First-principles data

r²SCAN+rVV10 on r²SCAN geometries run on Al (Fm-3m, #225), (111) cleavage through a layer of substitutional Os on Al sites, 1 Os per 4 primitive in-plane unit cells (planar density 3.63 × 10¹⁴ cm⁻²), electrically neutral cell, fracture plane between layers initially 2.30 Å apart (remark: not checked against measurements) finished: W_sep(with Os) − W_sep(pure) per Os atom for rigid cleavage = 0.88 eV, rigid-block cohesive strength estimated at the separation of maximum traction in r2SCAN = 18.1 GPa, relative change in peak traction compared with the pure crystal, estimated at the r2SCAN peak opening = 29.0 %